Simulation summary

Calculations on the C self-interstitial next to As at the Si position in 4H-silicon carbide in P6_3mc, No. 186 (4H polytype, charge 0, spin 1/2, on the hexagonal site of Si, about Cs symmetry, nucleus: C with 4 Si at 1.85 to 1.91 Å, 2.64 Å from the atom with the most spin, mean of 2 alike) with HSE06 yield a ¹³C hyperfine A-tensor eigenvalue closest to zero of 21.9 MHz, a principal ¹³C hyperfine coupling constant of intermediate magnitude of 22.2 MHz, a largest-magnitude principal value of the ¹³C hyperfine tensor of 30.2 MHz and a core-polarization correction to the ¹³C Fermi-contact hyperfine coupling of -2.02 MHz.